Q: What does r2SCAN on HSE06 geometries give for the tantalum–strontium complex (TaZr–SrZr) in monoclinic zirconium oxide (q = -2, S = 1/2, approximately C1 symmetry)?
A: The net spin magnetization summed over all O sites is 0.25 electrons, the net spin magnetization summed over all Sr sites is 0.00 electrons, the net spin magnetization summed over all Ta sites is 0.57 electrons and the net spin magnetization summed over all Zr sites is 0.18 electrons.